- Ra₄Mn₃CmO₁₂ in R-3m: r2SCAN+U net magnetic moment 9 μB per formula unit, volume magnetization μ_0M 0.36 T, spin polarization at the Fermi level 100 %
- Sc₆IrAg₅ in Cmmm: r2SCAN meta-GGA volume 19.3 Å3/atom
- Ca₂PtH₄ in Pmmn: r2SCAN meta-GGA cohesive energy with SOC 3.36 eV/atom
- RuRh₅Al₆ in Immm: r2SCAN meta-GGA real part of the relative permittivity at 633 nm 2.4, Im(ε) at 633 nm 17
- Er3O2F5 in Pnma: r2SCAN meta-GGA (remark: 4f levels left out) distance to the convex hull 0.0 meV/atom, ρ 8.40 g/cm3
- Mn₂Am₃Sb₃O₁₄ in R-3m: r2SCAN+U distance to the convex hull 0.0 meV/atom, ρ 8.34 g/cm3, DFT+SOC formation energy -2.433 eV/atom
- K₂HfCl₈ in C2/m: r2SCAN+rVV10 m_h* at 13° from [101] 4.8 m_e, m_h* along b 8.4 m_e, m_h* at 14° from [10−1] 30 m_e
- VWIr2 in Cmmm: r2SCAN meta-GGA Im ε_inter at ħω = 0.5 eV 34, Im ε_inter at ħω = 0.75 eV 17, Im ε_inter at ħω = 1 eV 17, Im ε_inter at ħω = 1.25 eV 25, Im ε_inter at ħω = 1.5 eV 27, Im ε_inter at ħω = 2 eV 29
- Ba₂CuP₂ in C2/m: r2SCAN+rVV10 real part of the relative permittivity at 633 nm 11, Im(ε) at 633 nm 9.0
- CmCuZnP₂ in P3m1: HSE06 hybrid DFT calculated bandgap E_g for a single spin orientation 1.17 eV
- hcp Ni in P63/mmc: r2SCAN meta-GGA shear modulus G 91.4 GPa, elastic modulus 240 GPa, Poisson's ratio ν 0.31, ρ 9.24 g/cm3, bulk modulus (K) 214 GPa, universal elastic anisotropy index 0.80 [measured: Ni (Fm-3m): shear modulus = 76 GPa (electroformed), Poisson's ratio = 0.3 (annealed), density = 8.9 g/cm³ (fibre), bulk modulus = 186 GPa (300 K); Ni (fcc, Fm-3m): Young's modulus = 207 GPa (average)]
- V7S8 in P-1: r2SCAN meta-GGA V 3d projected DOS at the Fermi level (states/eV per V atom) 0.14, S 3p projected DOS at the Fermi level (states/eV per S atom) 0.015
- Sr₂SiSe₄ in Ama2: r2SCAN+rVV10 first-order pressure coefficient of the electronic gap -13.4 meV/GPa, calculated slope of E_g versus the natural logarithm of volume 0.46 eV, calculated hydrostatic deformation potential of the lowest direct gap (dE/d ln V) 0.46 eV, bulk modulus (K) 34.2 GPa
- Pt₅B in P2₁/c: r2SCAN meta-GGA average Bader volume of Pt 16.1 Å3, average Bader volume of B 4.8 Å3
- Cs₂Tb₆N₂Te₇ in C2/m: r2SCAN+rVV10 elastic constant C46 0.7 GPa
- TlNiTc2O8 in C2/m: r2SCAN+U average Bader volume of Tl 29.3 Å3, average Bader volume of Ni 8.6 Å3, average Bader volume of Tc 11.7 Å3, average Bader volume of O 16.4 Å3
- triclinic KGdMo₂O₈: r2SCAN meta-GGA elastic constant C44 27.5 GPa, elastic constant C55 27.2 GPa, elastic constant C66 30.6 GPa, elastic constant C14 7.1 GPa, elastic constant C15 2.7 GPa, elastic constant C16 1.7 GPa
- Ca₂CuAl₂ in Immm: r2SCAN meta-GGA Im ε_inter at ħω = 0.5 eV 38, Im ε_inter at ħω = 0.75 eV 25, Im ε_inter at ħω = 1 eV 31, Im ε_inter at ħω = 1.25 eV 40, Im ε_inter at ħω = 1.5 eV 23, Im ε_inter at ħω = 2 eV 10
- La₂PdIn₈ in P4/mmm: r2SCAN meta-GGA volume 25.5 Å3/atom
- TaNb₆Au in Amm2: r2SCAN meta-GGA volume 17.9 Å3/atom
- Ta2Pd in Fmmm: r2SCAN meta-GGA volume 16.7 Å3/atom
- Zr3Ni in Cmcm: r2SCAN meta-GGA average Bader volume of Zr 19.7 Å3, average Bader volume of Ni 20.6 Å3
- Ce₄PuO₁₀ in I4/mmm: r2SCAN meta-GGA volume 13.3 Å3/atom
- Sc₄PS₄ in I4/m: r2SCAN meta-GGA Im ε_inter at ħω = 0.5 eV 5.0, Im ε_inter at ħω = 0.75 eV 2.2, Im ε_inter at ħω = 1 eV 1.3, Im ε_inter at ħω = 1.25 eV 1.6, Im ε_inter at ħω = 1.5 eV 3.3, Im ε_inter at ħω = 2 eV 4.7